compound; space group; system; theory; result
CoCuNi2; No. 123; using the CoPt2Cu cell parameters; PBEsol+DMFT; "largest lasting moment of a d shell in the paramagnet 1.673 μB; largest instantaneous moment of a d shell 1.902 μB"
orthorhombic LaYO3; Pnma; +2.4% biaxial strain in the (001) plane; HSE06; theoretical smallest direct gap 6.331 eV
Ta2Ti3C2N3; P-6m2; -; PBEsol; "density of states within about 0.2 eV of the Fermi level 0.757 states/eV per atom; spin polarisation near the Fermi level -1.18 %; shear modulus (Hill average) 129.4 GPa; Young's modulus (Hill average) 336.8 GPa; elastic constant C11 525.4 GPa; elastic constant C12 172.1 GPa"
Au3CuMn2; No. 123; -; BEEF-vdW; formation energy -0.07 eV/atom